Computed values

interstitial H near the interface of Si3N4 on Si(001), 0.3 Å into the Si from interface 2, bonded to 1 N at charge +1, bonded to 1 Si at charge -1
functional: HSE06
remark: one site in one model; this method missed its lab check
transition level above valence band of Si (+1/-1): 0.59 eV
transition level below conduction band of Si (+1/-1): 0.54 eV
transition level above valence band of amorphous Si3N4 (+1/-1): 2.02 eV
transition level below conduction band of amorphous Si3N4 (+1/-1): 2.43 eV

LaNi₂B₂C in I4/mmm, #139, r2SCAN-relaxed structure
functional: HSE06 + Boltzmann transport with a constant mean free path
remark: not checked against measurements
transverse orbital magnetoresistance Δρ/ρ (averaged over three axes, with field times mean free path at 100 T nm): 0.34 %
transverse orbital magnetoresistance Δρ/ρ (averaged over three axes, with field times mean free path at 1000 T nm): 17 %
longitudinal orbital magnetoresistance Δρ/ρ (averaged over three axes, with field times mean free path at 100 T nm): 0.25 %
longitudinal orbital magnetoresistance Δρ/ρ (averaged over three axes, with field times mean free path at 1000 T nm): 11 %

gas-phase reaction V(CF3)Cl3 → VCl3 + CF3
functional: a collision-limit estimate on PBE0-D3(BJ)
remark: not checked against measurements
log10 of an upper bound on the high-pressure rate constant in s⁻¹ (200 °C): 3.6
log10 of an upper bound on the high-pressure rate constant in s⁻¹ (300 °C): 6.3
log10 of an upper bound on the high-pressure rate constant in s⁻¹ (400 °C): 8.2

the reaction SiOC(CH3)(CHC(CH3)(O))* → acac* + Si* on Co(0001), acac: acetylacetonate
functional: RPBE//rev-vdW-DF2
remark: not checked against measurements
reaction energy (each species adsorbed separately): 0.42 eV